Compound, Space group, Case, Theory, Mean hole mass in HSE06 [mₑ]
Ga₄GeSb₂Te, I-42m, -, "HSE06 with spin-orbit coupling where it matters, averaged at 300 K, over all directions", 0.28
Ag2CdGeTeSe3, P1, carriers: holes, "HSE06 with spin-orbit coupling where it matters, averaged at 300 K, over all directions", 0.56
ZnBeS₂ (zinc beryllium sulfide), R3m, carriers: holes, "HSE06 with spin-orbit coupling where it matters, averaged at 300 K, over all directions", 0.79
CBTSe, Ama2, -, "HSE06 with spin-orbit coupling where it matters, averaged at 300 K, over all directions", 1.10
Cd₂GeSiP₄, I-4, -, "HSE06 with spin-orbit coupling where it matters, averaged at 300 K, over all directions", 0.42
YAg₃Te₃ (yttrium silver telluride), R-3, -, "HSE06 with spin-orbit coupling where it matters, averaged at 300 K, over all directions", 0.29
Cu₂ZnSnTeSe₃, Cm, -, "HSE06 with spin-orbit coupling where it matters, averaged at 300 K, over all directions", 0.38
ZnBeGe₂N₄, I-4, -, "HSE06 with spin-orbit coupling where it matters, averaged at 300 K, over all directions", 0.86
PbIn₂S₄ (lead indium sulfide), C2/m, -, "HSE06 with spin-orbit coupling where it matters, averaged at 300 K, over all directions", 0.39
Ga₂GeTe₄, I-4, -, "HSE06 with spin-orbit coupling where it matters, averaged at 300 K, over all directions", 0.58
defect chalcopyrite CdAl₂Te₄, -, -, "HSE06 with spin-orbit coupling where it matters, averaged at 300 K, over all directions", 0.67
yttrium(III) selenide, Ia-3, carriers: holes, "HSE06 with spin-orbit coupling where it matters, averaged at 300 K, over all directions", 0.99
Ge₂TeSe, R-3m, -, "HSE06 with spin-orbit coupling where it matters, averaged at 300 K, over all directions", 0.04
sulvanite Cu3NbTe4, P-43m, -, "HSE06 with spin-orbit coupling where it matters, averaged at 300 K, over all directions", 0.46
Ag₂CdSnTe₄ (silver cadmium tin telluride), I-4, carriers: holes, "HSE06 with spin-orbit coupling where it matters, averaged at 300 K, over all directions", 0.49
Cu₂ZnSiTe₂Se₂, C2, -, "HSE06 with spin-orbit coupling where it matters, averaged at 300 K, over all directions", 0.50